## Ir3MnY2Si4 [P-4m2]
r2SCAN results
shear modulus: 54.7 GPa
Young modulus: 147 GPa
Poisson ratio: 0.35
crystal density: 9.18 g/cm3
bulk modulus B: 161 GPa
A_U: 0.24